Within transition-state theory on ωB97M-V//r2SCAN+rVV10, the reaction N-H* + HfI4 → N-HfI3* + HI on a-Si3N4 with an areal density of 4.3 per nm² for NH2 and 4.3 per nm² for NH (1.16 nm² cell, gas at 10 Pa) (remark: r2SCAN+rVV10 missed its lab check on sticking probabilities; includes a surface proton's move; its edge-sharing tetrahedra may be unusually reactive; one patch of a glass that a learned potential made; other bonds change too; the adsorbed by-product has given its proton to another atom; the slab has a lower form) is found to have a log10 of the net turnover frequency in s⁻¹ at 150 °C, neglecting competing reactions of -0.1, a log10 of the net turnover frequency in s⁻¹ at 250 °C, neglecting competing reactions of 2.1, a log10 of the net turnover frequency in s⁻¹ at 350 °C, neglecting competing reactions of 3.5 and a log10 of the net turnover frequency in s⁻¹ at 450 °C, neglecting competing reactions of 3.8.
Within DFT (PBEsol), SrTiO3 (perovskite, 4 f.u.) with 1 In-for-Ti and 1 Ta-for-Ti substitutions (lowest arrangement found, stress-free, space group P1, pseudocubic axes a ≤ b ≤ c) (remark: not checked against measurements; the cell is polar, so this may be a frozen ferroelectric's response; omits the quantum motion that keeps real SrTiO3 non-polar; includes local shifts around the defects) is found to have an ionic polarization P_ion (nominal charges) of 12.6 μC/cm².
the electron-induced cleavage of a free AgCl(PH3) molecule into neutral AgCl, the PH3⁺ fragment ion and 2 outgoing electrons was studied in B2GP-PLYP-D3(BJ)//ωB97X-D3(BJ) (remark: not checked against measurements), where its 0 K thermochemical threshold energy equals 11.11 eV.
Within HSE06 (relaxed in HSE06), H_i in a-In-Ga-Zn-O (In:Ga:Zn = 1:3:2) (168-atom sample no. 2) (remark: a learned potential made the glass; the activation energy is too high, to judge by measurements) is found to have a long-range migration barrier from the lowest-energy site, charge state +1 of 1.38 eV.
the aqueous conversion of [WO(O2)2(OH)2]²⁻ (distorted pentagonal bipyramidal, singlet, ligand bound by 4 O) to [WO2(O2)2]²⁻ (pentagonal pyramidal, singlet, ligand bound by 4 O) (balanced by liquid water; ligand, in any protonation state: peroxide) was studied in r2SCAN-D4/SMD//B3LYP-D4 with no outer waters (remark: not checked against measurements), where its Gibbs energy change under standard-state conditions at 25 °C equals -5.0 kJ mol⁻¹.
An O atom (neighbours Ga at 1.86 Å (which has 4 O), Ga at 1.87 Å (4 O), Ga at 1.89 Å (5 O)) in amorphous Ga2O3 (defect-free, quenched sample 1, 1 eV broadening, energy scale calibrated to ZnO's measured peak) was studied in LAK with a full core hole on r2SCAN geometries (remark: such values missed their lab check; a learned potential made the glass), where its O K-edge onset energy (σ = 0.25 Mb) equals 533.17 eV, its O K-edge absorption centroid position in the 528–548 eV window equals 538.93 eV and its X-ray energy at which the O K-edge absorption has its only peak equals 535.5 eV.
Within scalar-relativistic PBE0, an isolated neutral Ru–Cs atom pair (lowest electronic state found, relative to the separate atoms) (remark: not checked against measurements) is found to have an interaction energy ΔE_int at 1.4 Å of 46.37 eV, an interaction energy ΔE_int at 1.5 Å of 29.45 eV, an interaction energy ΔE_int at 1.6 Å of 18.18 eV, an interaction energy ΔE_int at 1.8 Å of 6.104 eV, an interaction energy ΔE_int at 2 Å of 1.310 eV and an interaction energy ΔE_int at 2.2 Å of -0.217 eV.
Within PBE0-D3(BJ)/SMD//B3LYP-D4 with no outer waters and a literature proton hydration energy, the aqueous equilibrium C2H10N2²⁺ ⇌ C2H9N2⁺ + H⁺ (ligand, in any protonation state: ethylenediamine) (remark: the same calculation in ωB97M-V/SMD missed its lab check; the method's mean absolute error on like measurements is 3.8 log units) is found to have an acidity constant pK_a at 25 °C of 5.4.